crystal & system & method & remark & interatomic potential energy U(r) at r = 1.4 Å [eV] & interatomic potential energy U(r) at r = 1.5 Å [eV] \\
\hline
neutral O atom interacting with a neutral Os atom in vacuum & lowest electronic state found, relative to the separate atoms & scalar-relativistic CCSD(T) & not checked against measurements; lacks spin-orbit coupling, which matters here & -2.883 & -4.653 \\